DFT results

DFT-r2SCAN gives a phosphorus-on-germanium substitution (site 5 of 6) in Ge6C (space group C2/m) (1 in every 24 substituted) a substitution energy E_sub of 0.06 eV.
HSE06+D3 predicts that a two-dimensional (2D) nanosheet of MgTe (space group R-3m) (4-layer slab) has a cleavage energy of 0.17 J/m².
PET-OMat-S (machine-learned potential) gives a neutral Ru-on-Fe antisite in La2RuFeSi4 (space group Amm2) (32-atom cell, from the pure elements) a ΔE_f of -0.77 eV.
DFT-r2SCAN predicts that F substituting for O (site 4 of 8) in LaAlTa2O8 (space group Cm) (12.5% F) has a b of 3.900 angstrom, a c of 5.650 angstrom, a mean distance between the dopant and the closest atom of 1.989 angstrom and a per-atom volume change ΔV/V_0 of -0.140 %.
DFT-HSE06 predicts that the In2Al2PAs3(11-20) surface (space group P3m1) (d_slab = 6.2 Å) has a theoretical smallest direct gap of 1.734 eV.
rMS-RPBEl predicts that GaAl3BAs5 (space group Imm2) (remark: doubtful: it includes the strain energy of another functional's geometry) has an E_f of -0.27 eV/atom.
mBEEF gives a neutral iridium-site vacancy (site 2 of 5) in CrIr5 (space group Amm2) (36-atom supercell, Cr-rich conditions) (remark: doubtful: it includes the strain energy of another functional's geometry) a ΔE_f of 2.14 eV.
DFT (LDA) predicts that cubic Ti2C has a density of states within about 0.4 eV of the Fermi energy of 0.546 states/eV per atom.
DFT-PBEsol predicts that Fe3Co2Si3 (space group Cmmm) has an average bond length from Co to its 8 closest atoms of 2.389 angstrom.
DFT-HSE06 gives a manganese-on-lead substitution in Ti6Pb2O (space group P-3m1) (1 in every 6 substituted) a density of states within about 0.4 eV of the Fermi energy of 0.436 states/eV per atom, a spin polarization near E_F of 5.32 %, a net spin magnetisation per cell of 4.996 μB and a largest on-site spin moment of 4.158 μB.
DFT-HSE06 predicts that the hexagonal Ni3N(11-20) surface (d_slab = 9.1 Å) has a density of states within about 0.2 eV of the Fermi energy of 0.362 states/eV per atom.
DFT-r2SCAN predicts that Mg2Ga (space group P-62m) has a lattice parameter a of 5.402 angstrom, a c of 4.719 angstrom, a volumetric mass density of 3.295 g/cc, an average nearest-neighbour interatomic distance of 2.955 angstrom and a shortest nearest-neighbor distance of 2.940 angstrom. When Mg2Ga (P-62c) is measured, the density is 3.25 g/cm³ (single crystal, X-ray density).